Calculated properties

Crystal & Case & Theory & Remark & Result \\
\hline
underdense amorphous InGaZnO$_{4}$ of density 4.75 g/cm³ & In atom (bonded to 5 O; to 6 O without the defect; 2.61 Å from the defect) at an O vacancy holding one H (charge +1; as H on metal; the missing O was bonded to 2 In, 1 Ga and 1 Zn; nearest metals Zn at 2.1 Å, Ga at 2.2 Å, In at 2.6 Å, In at 2.7 Å and Ga at 3.3 Å) & LAK on r²SCAN geometries & such values missed their lab check, which had only other elements; a learned potential made the glass; the sign means little, as η is near 1 & indium-115 quadrupolar coupling C_Q 216 MHz \\
a-In–Ga–Zn–O with cation ratio In:Ga:Zn = 2:1:2 & In atom (bonded to 6 O at 2.08 to 2.34 Å), defect-free, melt-quenched sample 2 & HSE06 on r²SCAN geometries & such values missed their lab check, which had only other elements; a learned potential made the glass & indium-115 quadrupolar coupling C_Q 214 MHz \\
a-In–Ga–Zn–O with cation ratio In:Ga:Zn = 5:1:3 & In atom (neighbours O at 2.06, 2.09, 2.12, 2.19 and 2.32 Å; nearest metal In at 3.06 Å; 2.27 Å from the defect) at an O vacancy (charge +2; the missing O was bonded to 3 In; nearest metals In at 2.3 Å, In at 2.6 Å, In at 2.6 Å, Zn at 2.9 Å and In at 2.9 Å) & HSE06 on r²SCAN geometries & such values missed their lab check, which had only other elements; a learned potential made the glass & indium-115 quadrupolar coupling C_Q -233 MHz; electric field gradient asymmetry parameter 0.46 \\
a-In–Ga–Zn–O with cation ratio In:Ga:Zn = 10:1:1 & In atom (bonded to 5 O; 2.98 Å from the defect) at interstitial H (charge -1; as a hydroxyl; nearest metals In at 2.6 Å, In at 2.6 Å, In at 2.8 Å, In at 2.9 Å and In at 3.0 Å) & LAK on r²SCAN geometries & such values missed their lab check, which had only other elements; a learned potential made the glass; it may ionize in a larger cell; metals trap two of the electrons, and in HSE06 such forms are almost never as stable as charge +1; includes a lasting rearrangement of the glass & indium-115 quadrupolar coupling C_Q 228 MHz \\
In$_{2}$O$_{3}$ (amorphous) & In atom (bonded to 5 O at 2.08 to 2.17 Å), defect-free, melt-quenched sample 2 & LAK on r²SCAN geometries & such values missed their lab check, which had only other elements; a learned potential made the glass & indium-115 quadrupolar coupling C_Q 201 MHz \\
amorphous In-Ga-Zn oxide (In:Ga:Zn = 2:1:1) & In atom (bonded to 5 O; 3.70 Å from the defect) at an O vacancy holding two H (charge 0; as two H on metals; the missing O was bonded to 1 In, 1 Ga and 2 Zn; nearest metals In at 1.9 Å, Ga at 2.0 Å, Zn at 2.1 Å, Zn at 2.2 Å and Zn at 3.6 Å) & HSE06 on r²SCAN geometries & such values missed their lab check, which had only other elements; a learned potential made the glass & indium-115 quadrupolar coupling C_Q -265 MHz \\
a-In–Ga–Zn–O with cation ratio In:Ga:Zn = 5:1:6 & In atom (bonded to 5 O at 2.03 to 2.20 Å), defect-free, melt-quenched sample 3 & r²SCAN & such values missed their lab check, which had only other elements; a learned potential made the glass; the sign means little, as η is near 1 & indium-115 quadrupolar coupling C_Q 189 MHz; electric field gradient asymmetry parameter 0.90 \\
a-In–Ga–Zn–O with cation ratio In:Ga:Zn = 3:1:2 & In atom (bonded to 5 O and 1 H; to 6 O without the defect; 2.10 Å from the defect) at an O vacancy holding two H (charge 0; as two H on metals; the missing O was bonded to 2 In and 1 Ga; nearest metals In at 1.8 Å, Ga at 2.1 Å, In at 2.4 Å, Ga at 3.1 Å and Zn at 3.4 Å) & HSE06 on r²SCAN geometries & such values missed their lab check, which had only other elements; a learned potential made the glass; includes a lasting rearrangement of the glass & indium-115 quadrupolar coupling C_Q -198 MHz \\
a-In–Ga–Zn–O with cation ratio In:Ga:Zn = 3:1:1 & In atom (bonded to 5 O; 3.94 Å from the defect) at an O vacancy holding one H (charge +1; as H on metal; the missing O was bonded to 2 In and 1 Ga; nearest metals Ga at 1.6 Å, In at 2.2 Å, In at 2.6 Å, In at 3.2 Å and In at 3.6 Å) & r²SCAN & such values missed their lab check, which had only other elements; a learned potential made the glass & indium-115 quadrupolar coupling C_Q 230 MHz; electric field gradient asymmetry parameter 0.50 \\
a-In-Zn-O (cation ratio In:Zn = 2:1) & In atom (bonded to 6 O at 2.07 to 2.56 Å), defect-free, melt-quenched sample 2 & r²SCAN & such values missed their lab check, which had only other elements; a learned potential made the glass & indium-115 quadrupolar coupling C_Q 278 MHz; electric field gradient asymmetry parameter 0.50 \\
a-In-Ga-O (cation ratio In:Ga = 1:1) & In atom (bonded to 5 O at 2.06 to 2.19 Å), defect-free, melt-quenched sample 4 & HSE06 on r²SCAN geometries & such values missed their lab check, which had only other elements; a learned potential made the glass & indium-115 quadrupolar coupling C_Q 276 MHz \\